DFT results

DFT (r2SCAN) gives the Ba$_4$Zn$_5$As$_4$O$_3$ (310) surface (space group Pmna, #53) (remark: on (310), C next to Ba, H to O) a final-state energy for CH$_4$ dissociation onto adjacent sites (r2SCAN) of 0.09 eV.

r2SCAN, against HSE06's band edges predicts that Zn on As's site in TaAsO4 (space group I-4) has an E$_C$ − E$_D$ of 3.70 eV, a zinc acceptor ionization energy of 1.18 eV and a distance of the deepest charge transition level from the closer band edge of 1.18 eV.

hybrid DFT (HSE06) gives AgHfF$_7$ (space group P2$_1$, #4) a heat of formation of -2.51 eV atom⁻¹.

DFT (r2SCAN) predicts that LaMn3Ti4O12 (space group Im-3) has an incompressibility of 211 GPa.

DFT (r2SCAN) gives LiAlC (space group R$\bar{3}$m, #166) an electronic contribution to the dielectric constant from r2SCAN of 6.47.

hybrid DFT (HSE06) gives Sr$_2$SbO$_2$(PO$_4$) (space group Cmc2$_1$, #36) a computed band-gap energy of 3.95 eV.

DFT (r2SCAN) predicts that Zr$_7$Sn$_{15}$TcSbO$_{48}$ (space group P1, #1) has a max. atomic moment of 2.47 μB and a μ$_{0M}$ of 0.05 T.

DFT (PBEsol) predicts that Sc3C2F (space group Cmcm) has a magnetization M of 0.00 Bohr magnetons per atom.

RPBE gives the W$_2$As$_3$ (100) surface (space group C2/m, #12) an E$_{ad}$ of H using RPBE of 0.21 eV, an OH adsorption energy (RPBE) of 0.26 eV and a ΔE_H* − ΔE_OH* from RPBE of -0.05 eV.

derived from HSE06, and from the study of self-trapping (r2SCAN, with the carrier's self-interaction removed), with any spin-orbit correction gives Zn$_8$(NH$_2$)$_3$(OH)$_2$F$_{11}$ (space group P1, #1) a computed energy gap, corrected for any spin-orbit coupling, minus the depth of the self-trapped hole (STH) state measured from the VBM of 2.71 eV.

r2SCAN+rVV10 predicts that Na$_2$Cd (space group P6$_3$/mmc, #194) has a shear modulus μ of 3 GPa and an elastic modulus (E) of 9 GPa.

DFT (r2SCAN) gives the cubic gallium mononitride (331) surface (remark: may be polar) a surface formation energy of 2.64 J/m².

r2SCAN+rVV10 gives the VTc$_2$As (331) surface (space group Fm$\bar{3}$m, #225) a vacuum work function of 4.42 eV.

DFT (r2SCAN) predicts that CuZn$_{14}$Ga$_4$Al$_5$V$_8$N$_{32}$ (space group P1, #1) has an incompressibility of 181 GPa.

DFT (r2SCAN) predicts that Sc$_4$Ti$_3$N$_7$ (space group R$\bar{3}$, #148) has a volumetric mass density of 4.80 g/cm³, a formation energy ΔE$_{cp}$ relative to the most competing phases of 3 meV per atom, an atomization energy per atom of 6.62 eV atom⁻¹ and a density of states at the Fermi level of 0.30 per eV per atom.

DFT (r2SCAN) predicts that Hf$_{12}$Al$_4$C$_9$ (space group P$\bar{3}$m1, #164) has a volumetric mass density of 11.05 g/cm³, an atomization energy per atom of 7.30 eV atom⁻¹ and a density of states at the Fermi level of 0.161 per eV per atom.

hybrid DFT (HSE06) gives LiCu$_7$Mo$_3$O$_{16}$(ClO$_4$) (space group Pm, #6) (remark: the magnetic order is undecided) a magnetization M of 0.03 Bohr magnetons per atom.

DFT (r2SCAN) gives Y3Zr2Sn2Ge (space group Cmcm) an average volume per atom of 24.8 Å³ per atom.

hybrid DFT (HSE06) predicts that Ra$_4$Sr$_3$O$_2$(O$_2$)$_5$ (space group C2/c, #15) has a magnetization M of 0.00 Bohr magnetons per atom.

hybrid DFT (HSE06) gives VReFeSi (space group F$\bar{4}$3m, #216) a computed band-gap energy of 0.52 eV.

DFT (r2SCAN) gives KCu$_7$S$_4$ (space group P1, #1) an incompressibility of 53 GPa.

DFT (r2SCAN) predicts that H at an interstitial site (H$_{i}$) in SrCo$_3$Rh$_3$As$_4$ (space group P$\bar{6}$m2, #187) has an E$_b$ of one added H atom of -0.73 eV, a volume occupied by a single inserted H atom of 4.4 Å³ and a net spin moment change of the simulation cell after inserting one hydrogen atom of 0.09 μB.

DFT (r2SCAN) predicts that the LaNiZn (11$\bar{2}$1) surface (space group P$\bar{6}$2m, #189) (treated as non-magnetic) has a surface formation energy of 1.02 J/m².

derived from HSE06, and from the study of self-trapping (r2SCAN+rVV10, with the carrier's self-interaction removed), with any spin-orbit correction predicts that AlVSi7O18 (space group P1) has a computed energy gap, corrected for any spin-orbit coupling, minus the depth of the self-trapped hole (STH) state measured from the VBM of 2.89 eV.